Crystal; Case; Method; Remark; Post-impact energy of the relaxed slab and all species leaving it, kinetic energy excluded, with respect to the original slab and the isolated projectile [eV]
Cl-modified Si(100) (10.2 Cl nm⁻² added to the bare p(2×2) buckled-dimer reconstruction); one impact of a neutral 25 eV Ar atom, perpendicular impact, aimed 1.95 Å laterally from a Cl atom lying 1.1 Å beneath the top and 1.75 Å from a Si atom 4.3 Å beneath the top, 0 K slab; RPBE on r2SCAN geometries; "not checked against measurements; a longer run might end differently; one trajectory, not a mean"; 1.12